a rearranged bare (0001)-oriented beta-Si<sub>3</sub>N<sub>4</sub> surface after adsorbing 12.0 × 10¹⁴ H atoms/cm² (1.50 nm² slab cell) was studied in HSE06//r²SCAN+rVV10 (remark: a rebuilt layer, which a real surface needn't reach), where its highest occupied energy level in the top half of the slab with respect to vacuum equals -5.72 eV and its lowest unoccupied state in the upper half of the slab, referenced to the vacuum level equals -0.73 eV.
Within r²SCAN+rVV10, bare diamond(100), with symmetric dimers (2×1) (1.01 nm² slab cell) (remark: r2SCAN+rVV10's magnetism here may be an artefact) is found to have a highest occupied energy level in the top half of the slab with respect to vacuum of -5.97 eV and a lowest unoccupied state in the upper half of the slab, referenced to the vacuum level of -4.09 eV.
initially bare tetragonal SrTiO3(001), SrO-ended, after replacing 5.0 O per nm² by S (1.21 nm² slab cell) was studied in HSE06//r²SCAN+rVV10, where its highest occupied energy level in the top half of the slab with respect to vacuum equals -6.25 eV and its lowest unoccupied state in the upper half of the slab, referenced to the vacuum level equals -3.82 eV.
Within r²SCAN+rVV10, Ge(100)-(2×1), with one H on each dimer atom, after replacing 4.7 H per nm² by Br (1.28 nm² cell) (remark: this method missed its lab check on level shifts) is found to have a highest occupied energy level in the top half of the slab with respect to vacuum of -5.97 eV and a lowest unoccupied state in the upper half of the slab, referenced to the vacuum level of -4.61 eV.